Simulation summary

Calculations on polar orthorhombic (Pca21) Hf0.5Zr0.5O2 with La on 6.25% of the cation sites and compensating vacancies on 1.56% of the O sites ((111) film at +2% biaxial strain, one quasi-random Hf15Zr15La2O63 cell, single domain, axis 1 the long one and 3 along the polarization as counted from fluorite) with GGA-PBEsol (remark: not checked against measurements) yield a stiffness tensor element c$_{44}$ of 72 GPa, a stiffness tensor element c$_{55}$ of 55 GPa and a stiffness tensor element c$_{66}$ of 89 GPa.

Calculations on Tm-doped polar orthorhombic Hf$_{0.5}$Zr$_{0.5}$O$_2$ (Pca2₁) with Tm on 18.8% of cation sites and charge-compensating vacancies on 4.69% of O sites (σ = 0, Hf$_{13}$Zr$_{13}$Tm$_6$O$_{61}$ SQS (one configuration), monodomain, direction 1 = longest axis, direction 3 = +P defined from the fluorite structure) with LDA (remark: not checked against measurements; the polar phase is strongly distorted) yield a stiffness tensor element c$_{44}$ of 68 GPa, a stiffness tensor element c$_{55}$ of 59 GPa and a stiffness tensor element c$_{66}$ of 87 GPa.

With r2SCAN+rVV10, we obtain for polar orthorhombic (Pca21) ZrO2 with Ti on 6.25% of the cation sites ((111) film at +2% biaxial strain, one quasi-random Zr30Ti2O64 cell, single domain, axis 1 the long one and 3 along the polarization as counted from fluorite) (remark: not checked against measurements) a stiffness tensor element c$_{44}$ of 77 GPa, a stiffness tensor element c$_{55}$ of 52 GPa and a stiffness tensor element c$_{66}$ of 96 GPa.

Calculations on tellurium-doped HfO$_2$ in the polar Pca2_1 phase, Te on 3.12% of cation sites (σ = 0, Hf$_{31}$TeO$_{64}$ SQS (one configuration), monodomain, direction 1 = longest axis, direction 3 = +P defined from the fluorite structure) with r2SCAN+rVV10 (remark: not checked against measurements) yield a stiffness tensor element c$_{44}$ of 98 GPa, a stiffness tensor element c$_{55}$ of 99 GPa and a stiffness tensor element c$_{66}$ of 137 GPa.

Calculations on orthorhombic (oIII, Pca2_1) ZrO$_2$ with 1.56% of its oxygen sites left vacant without charge compensation (mechanically free, Zr$_{32}$O$_{63}$ cell, monodomain, long axis as 1, polarization as 3, sign of P taken from the fluorite reference) with r²SCAN (remark: not checked against measurements) yield a stiffness tensor element c$_{44}$ of 86 GPa, a stiffness tensor element c$_{55}$ of 84 GPa and a stiffness tensor element c$_{66}$ of 122 GPa.

With r²SCAN, we obtain for polar orthorhombic (Pca21) ZrO2 with uncompensated vacancies on 3.12% of the O sites ((001) film at +2% biaxial strain, Zr32O62 cell, single domain, axis 1 the long one and 3 along the polarization as counted from fluorite) (remark: not checked against measurements) a stiffness tensor element c$_{44}$ of 80 GPa, a stiffness tensor element c$_{55}$ of 65 GPa and a stiffness tensor element c$_{66}$ of 98 GPa.

Calculations on polar orthorhombic (space group No. 29) Hf$_{0.5}$Zr$_{0.5}$O$_2$ co-substituted with La (3.12% of cation sites) and Sc (3.12% of cation sites) plus compensating O-site vacancies (1.56% of O sites) (σ = 0, Hf$_{15}$Zr$_{15}$LaScO$_{63}$ SQS (one configuration), monodomain, direction 1 = longest axis, direction 3 = +P defined from the fluorite structure) with GGA-PBEsol (remark: not checked against measurements) yield a stiffness tensor element c$_{44}$ of 82 GPa, a stiffness tensor element c$_{55}$ of 80 GPa and a stiffness tensor element c$_{66}$ of 113 GPa.

Calculations on cerium-doped ZrO$_2$ in the polar Pca2_1 phase, Ce on 6.25% of cation sites ((111) layer strained biaxially by -2%, random alloy modelled by a single Zr$_{30}$Ce$_2$O$_{64}$ SQS, no domain walls, long axis as 1 and polarization direction as 3, fluorite taken as the nonpolar reference) with GGA-PBEsol (remark: not checked against measurements) yield a stiffness tensor element c$_{44}$ of 80 GPa, a stiffness tensor element c$_{55}$ of 85 GPa and a stiffness tensor element c$_{66}$ of 121 GPa.

Calculations on Ni-doped polar orthorhombic HfO$_2$ (Pca2₁) with Ni on 9.38% of cation sites and charge-compensating vacancies on 4.69% of O sites (σ = 0, Hf$_{29}$Ni$_3$O$_{61}$ SQS (one configuration), monodomain, direction 1 = longest axis, direction 3 = +P defined from the fluorite structure) with r²SCAN (remark: not checked against measurements) yield a stiffness tensor element c$_{44}$ of 69 GPa, a stiffness tensor element c$_{55}$ of 71 GPa and a stiffness tensor element c$_{66}$ of 93 GPa.

With GGA-PBEsol, we obtain for polar orthorhombic (Pca21) HfO2 with Al on 6.25% of the cation sites and compensating vacancies on 1.56% of the O sites ((001) film at +1% biaxial strain, one quasi-random Hf30Al2O63 cell, single domain, axis 1 the long one and 3 along the polarization as counted from fluorite) (remark: not checked against measurements) a stiffness tensor element c$_{44}$ of 72 GPa, a stiffness tensor element c$_{55}$ of 55 GPa and a stiffness tensor element c$_{66}$ of 93 GPa.

Calculations on Sc-doped polar orthorhombic Hf$_{0.5}$Zr$_{0.5}$O$_2$ (Pca2₁) with Sc on 12.5% of cation sites and charge-compensating vacancies on 3.12% of O sites ((111) layer strained biaxially by +2%, random alloy modelled by a single Hf$_{14}$Zr$_{14}$Sc$_4$O$_{62}$ SQS, no domain walls, long axis as 1 and polarization direction as 3, fluorite taken as the nonpolar reference) with r²SCAN (remark: not checked against measurements; the polar phase is strongly distorted) yield a stiffness tensor element c$_{44}$ of 36 GPa, a stiffness tensor element c$_{55}$ of 24 GPa and a stiffness tensor element c$_{66}$ of 50 GPa.

Calculations on polar orthorhombic (space group No. 29) ZrO$_2$ co-substituted with Y (6.25% of cation sites) and Ti (3.12% of cation sites) plus compensating O-site vacancies (1.56% of O sites) (σ = 0, Zr$_{29}$Y$_2$TiO$_{63}$ SQS (one configuration), monodomain, direction 1 = longest axis, direction 3 = +P defined from the fluorite structure) with HSE (remark: not checked against measurements) yield a stiffness tensor element c$_{44}$ of 75 GPa, a stiffness tensor element c$_{55}$ of 39 GPa and a stiffness tensor element c$_{66}$ of 104 GPa.

With GGA-PBEsol, we obtain for Ba-doped polar orthorhombic Hf$_{0.5}$Zr$_{0.5}$O$_2$ (Pca2₁) with Ba on 3.12% of cation sites and charge-compensating vacancies on 1.56% of O sites ((001) layer strained biaxially by +2%, random alloy modelled by a single Zr$_{16}$Hf$_{15}$BaO$_{63}$ SQS, no domain walls, long axis as 1 and polarization direction as 3, fluorite taken as the nonpolar reference) (remark: not checked against measurements) a stiffness tensor element c$_{44}$ of 77 GPa, a stiffness tensor element c$_{55}$ of 62 GPa and a stiffness tensor element c$_{66}$ of 92 GPa.

With HSE, we obtain for polar orthorhombic (Pca21) HfO2 with N on 3.12% of the anion sites and F on 3.12% of the anion sites (mechanically free, Hf$_{32}$O$_{60}$N$_2$F$_2$ cell, monodomain, long axis as 1, polarization as 3, sign of P taken from the fluorite reference) (remark: not checked against measurements) a stiffness tensor element c$_{44}$ of 96 GPa, a stiffness tensor element c$_{55}$ of 90 GPa and a stiffness tensor element c$_{66}$ of 131 GPa.

With r²SCAN, we obtain for polar orthorhombic (Pca21) Hf$_{0.5}$Zr$_{0.5}$O$_2$ with La on 6.25% of the cation sites and P on 6.25% of the cation sites (σ = 0, Hf$_{14}$Zr$_{14}$La$_2$P$_2$O$_{64}$ SQS (one configuration), monodomain, direction 1 = longest axis, direction 3 = +P defined from the fluorite structure) (remark: not checked against measurements; the polar phase is strongly distorted; a more distorted form of the stress-free polar phase is lower) a stiffness tensor element c$_{44}$ of 66 GPa, a stiffness tensor element c$_{55}$ of 25 GPa and a stiffness tensor element c$_{66}$ of 48 GPa.

Calculations on polar orthorhombic (Pca21) ZrO$_2$ with Al on 3.12% of the cation sites and Ta on 3.12% of the cation sites (σ = 0, Zr$_{30}$AlTaO$_{64}$ SQS (one configuration), monodomain, direction 1 = longest axis, direction 3 = +P defined from the fluorite structure) with LDA (remark: not checked against measurements) yield a stiffness tensor element c$_{44}$ of 84 GPa, a stiffness tensor element c$_{55}$ of 89 GPa and a stiffness tensor element c$_{66}$ of 124 GPa.

Calculations on Co-doped polar orthorhombic ZrO$_2$ (Pca2₁) with Co on 9.38% of cation sites and charge-compensating vacancies on 4.69% of O sites (σ = 0, Zr$_{29}$Co$_3$O$_{61}$ SQS (one configuration), monodomain, direction 1 = longest axis, direction 3 = +P defined from the fluorite structure) with HSE (remark: not checked against measurements) yield a stiffness tensor element c$_{44}$ of 67 GPa, a stiffness tensor element c$_{55}$ of 66 GPa and a stiffness tensor element c$_{66}$ of 88 GPa.

Calculations on polar orthorhombic (Pca21) Hf0.5Zr0.5O2 with Ga on 6.25% of the cation sites and compensating vacancies on 1.56% of the O sites ((111) film at 0% biaxial strain, one quasi-random Hf15Zr15Ga2O63 cell, single domain, axis 1 the long one and 3 along the polarization as counted from fluorite) with GGA-PBEsol (remark: not checked against measurements) yield a stiffness tensor element c$_{44}$ of 70 GPa, a stiffness tensor element c$_{55}$ of 65 GPa and a stiffness tensor element c$_{66}$ of 103 GPa.

Calculations on Dy-doped polar orthorhombic ZrO$_2$ (Pca2₁) with Dy on 18.8% of cation sites and charge-compensating vacancies on 4.69% of O sites (σ = 0, Zr$_{26}$Dy$_6$O$_{61}$ SQS (one configuration), monodomain, direction 1 = longest axis, direction 3 = +P defined from the fluorite structure) with GGA-PBEsol (remark: not checked against measurements; the polar phase is strongly distorted; a more distorted form of the stress-free polar phase is lower) yield a stiffness tensor element c$_{44}$ of 60 GPa, a stiffness tensor element c$_{55}$ of 53 GPa and a stiffness tensor element c$_{66}$ of 70 GPa.

Calculations on polar orthorhombic (space group No. 29) ZrO$_2$ co-substituted with Gd (12.5% of cation sites) and Ti (6.25% of cation sites) plus compensating O-site vacancies (3.12% of O sites) (σ = 0, Zr$_{26}$Gd$_4$Ti$_2$O$_{62}$ SQS (one configuration), monodomain, direction 1 = longest axis, direction 3 = +P defined from the fluorite structure) with r²SCAN (remark: not checked against measurements; the polar phase is strongly distorted) yield a stiffness tensor element c$_{44}$ of 70 GPa, a stiffness tensor element c$_{55}$ of 61 GPa and a stiffness tensor element c$_{66}$ of 80 GPa.

With GGA-PBEsol, we obtain for polar orthorhombic (Pca21) HfO$_2$ with Al on 6.25% of the cation sites and Ta on 6.25% of the cation sites ((001) layer strained biaxially by 0%, random alloy modelled by a single Hf$_{28}$Al$_2$Ta$_2$O$_{64}$ SQS, no domain walls, long axis as 1 and polarization direction as 3, fluorite taken as the nonpolar reference) (remark: not checked against measurements) a stiffness tensor element c$_{44}$ of 86 GPa, a stiffness tensor element c$_{55}$ of 78 GPa and a stiffness tensor element c$_{66}$ of 120 GPa.

With GGA-PBEsol, we obtain for polar orthorhombic (Pca21) ZrO2 with Gd on 6.25% of the cation sites and Nb on 6.25% of the cation sites (stress-free, one quasi-random Zr28Gd2Nb2O64 cell, single domain, axis 1 the long one and 3 along the polarization as counted from fluorite) (remark: not checked against measurements) a stiffness tensor element c$_{44}$ of 78 GPa, a stiffness tensor element c$_{55}$ of 79 GPa and a stiffness tensor element c$_{66}$ of 115 GPa.

Calculations on polar orthorhombic (Pca21) HfO2 with Gd on 12.5% of the cation sites and Ta on 12.5% of the cation sites (stress-free, one quasi-random Hf24Gd4Ta4O64 cell, single domain, axis 1 the long one and 3 along the polarization as counted from fluorite) with r2SCAN+rVV10 (remark: not checked against measurements) yield a stiffness tensor element c$_{44}$ of 91 GPa, a stiffness tensor element c$_{55}$ of 87 GPa and a stiffness tensor element c$_{66}$ of 129 GPa.

Calculations on polar orthorhombic (Pca21) Hf0.5Zr0.5O2 with Si on 6.25% of the cation sites ((001) film at -2% biaxial strain, one quasi-random Hf15Zr15Si2O64 cell, single domain, axis 1 the long one and 3 along the polarization as counted from fluorite) with r2SCAN+rVV10 (remark: not checked against measurements) yield a stiffness tensor element c$_{44}$ of 76 GPa, a stiffness tensor element c$_{55}$ of 51 GPa and a stiffness tensor element c$_{66}$ of 114 GPa.

With HSE, we obtain for polar orthorhombic (Pca21) Hf$_{0.5}$Zr$_{0.5}$O$_2$ with In on 12.5% of the cation sites and Nb on 12.5% of the cation sites (σ = 0, Hf$_{12}$Zr$_{12}$In$_4$Nb$_4$O$_{64}$ SQS (one configuration), monodomain, direction 1 = longest axis, direction 3 = +P defined from the fluorite structure) (remark: not checked against measurements) a stiffness tensor element c$_{44}$ of 86 GPa, a stiffness tensor element c$_{55}$ of 67 GPa and a stiffness tensor element c$_{66}$ of 110 GPa.

Calculations on polar HfO$_2$ (Pca2_1, No. 29) with 12.5% Y occupancy of the cation positions, the dopants grouped on adjoining sites and 3.12% of the O positions left empty to compensate (mechanically free, Hf$_{28}$Y$_4$O$_{62}$ cell, monodomain, long axis as 1, polarization as 3, sign of P taken from the fluorite reference) with HSE (remark: not checked against measurements) yield a stiffness tensor element c$_{44}$ of 77 GPa, a stiffness tensor element c$_{55}$ of 59 GPa and a stiffness tensor element c$_{66}$ of 99 GPa.

With r2SCAN+rVV10, we obtain for polar orthorhombic (Pca21) Hf$_{0.5}$Zr$_{0.5}$O$_2$ with Y on 6.25% of the cation sites and Ta on 6.25% of the cation sites ((001) layer strained biaxially by +2%, random alloy modelled by a single Hf$_{14}$Zr$_{14}$Y$_2$Ta$_2$O$_{64}$ SQS, no domain walls, long axis as 1 and polarization direction as 3, fluorite taken as the nonpolar reference) (remark: not checked against measurements) a stiffness tensor element c$_{44}$ of 84 GPa, a stiffness tensor element c$_{55}$ of 69 GPa and a stiffness tensor element c$_{66}$ of 104 GPa.

With LDA, we obtain for cerium-doped ZrO$_2$ in the polar Pca2_1 phase, Ce on 12.5% of cation sites ((001) layer strained biaxially by -2%, random alloy modelled by a single Zr$_{28}$Ce$_4$O$_{64}$ SQS, no domain walls, long axis as 1 and polarization direction as 3, fluorite taken as the nonpolar reference) (remark: not checked against measurements) a stiffness tensor element c$_{44}$ of 81 GPa, a stiffness tensor element c$_{55}$ of 87 GPa and a stiffness tensor element c$_{66}$ of 128 GPa.

With GGA-PBEsol, we obtain for Sc-doped, O-deficient Pca2_1 HfO$_2$ with Sc on 6.25% of cation sites and O vacancies on 1.56% (charge-compensating) plus 1.56% (uncompensated) of the O sites (σ = 0, Hf$_{30}$Sc$_2$O$_{62}$ SQS (one configuration), monodomain, direction 1 = longest axis, direction 3 = +P defined from the fluorite structure) (remark: not checked against measurements) a stiffness tensor element c$_{44}$ of 83 GPa, a stiffness tensor element c$_{55}$ of 85 GPa and a stiffness tensor element c$_{66}$ of 119 GPa.

With r²SCAN, we obtain for polar orthorhombic (Pca21) ZrO2 with La on 6.25% of the cation sites and compensating vacancies on 1.56% of the O sites (stress-free, one quasi-random Zr30La2O63 cell, single domain, axis 1 the long one and 3 along the polarization as counted from fluorite) (remark: not checked against measurements) a stiffness tensor element c$_{44}$ of 80 GPa, a stiffness tensor element c$_{55}$ of 70 GPa and a stiffness tensor element c$_{66}$ of 102 GPa.

Calculations on titanium-doped Hf$_{0.5}$Zr$_{0.5}$O$_2$ in the polar Pca2_1 phase, Ti on 25% of cation sites (σ = 0, Hf$_{12}$Zr$_{12}$Ti$_8$O$_{64}$ SQS (one configuration), monodomain, direction 1 = longest axis, direction 3 = +P defined from the fluorite structure) with GGA-PBEsol (remark: not checked against measurements) yield a stiffness tensor element c$_{44}$ of 75 GPa, a stiffness tensor element c$_{55}$ of 60 GPa and a stiffness tensor element c$_{66}$ of 108 GPa.

Calculations on polar orthorhombic (Pca21) HfO$_2$ with La on 6.25% of the cation sites and Ta on 6.25% of the cation sites ((001) layer strained biaxially by +2%, random alloy modelled by a single Hf$_{28}$La$_2$Ta$_2$O$_{64}$ SQS, no domain walls, long axis as 1 and polarization direction as 3, fluorite taken as the nonpolar reference) with GGA-PBEsol (remark: not checked against measurements) yield a stiffness tensor element c$_{44}$ of 80 GPa, a stiffness tensor element c$_{55}$ of 60 GPa and a stiffness tensor element c$_{66}$ of 96 GPa.